Within PBEsol, a freestanding 1.19-nm-thick (0001)-oriented thin film of Co in P6_3/mmc, hexagonal (6 layers of atoms, upper face decorated with ordered hydrogen adatoms (9.6 nm⁻²), J ∥ [1-100], T = 300 K) (remark: not checked against measurements; for the clean film: a lower magnetic state may have been missed) is found to have a ratio to the clean film's ballistic conductance (along the same crystal direction) of 0.942. Within RPBE on rescaled r2SCAN geometries, a freestanding 0.71-nm-thick (111)-oriented thin film of Al3Sc in Pm-3m, cubic (3 layers of atoms, upper face decorated with ordered hydrogen adatoms (3.5 nm⁻²), J ∥ [10-1], T = 300 K) (remark: not checked against measurements; for the clean film: very sensitive to the Fermi level) is found to have a ratio to the clean film's ballistic conductance (along the same crystal direction) of 1.18. Within RPBE on rescaled r2SCAN geometries, a freestanding 1.13-nm-thick (11-20)-oriented thin film of MoP in P-6m2, hexagonal (7 layers of atoms, upper face decorated with ordered hydrogen adatoms (5.6 nm⁻²), J ∥ [0001], T = 300 K) (remark: not checked against measurements; functionals differ widely on its moments; for the clean film: very sensitive to the Fermi level) is found to have a ratio to the clean film's ballistic conductance (along the same crystal direction) of 1.16. A freestanding 1.14-nm-thick (001)-oriented thin film of TaP in I4_1md, tetragonal (asymmetric slab of 8 atomic layers, ordered F adlayer (9 atoms/nm²) on the Ta-terminated top surface, 300 K, transport along the lower-conductivity in-plane <100> direction) was studied in r²SCAN (remark: not checked against measurements; for the clean film: magnetic here, unlike the bulk, perhaps spuriously; for the clean film: functionals differ widely on its moments), where its ratio to the clean film's ballistic conductance (along the same crystal direction) equals 0.809. A freestanding 1.17-nm-thick (001)-oriented thin film of TaAs in I4_1md, tetragonal (8 atomic layers thick, inequivalent surfaces, Ta-terminated top covered by an ordered fluorine overlayer at 8.4 atoms nm⁻², T = 300 K, current ∥ the more conductive in-plane ⟨100⟩ axis) was studied in PBEsol on rescaled r2SCAN geometries (remark: not checked against measurements; for the clean film: a lower magnetic state may have been missed), where its ratio to the clean film's ballistic conductance (along the same crystal direction) equals 0.903.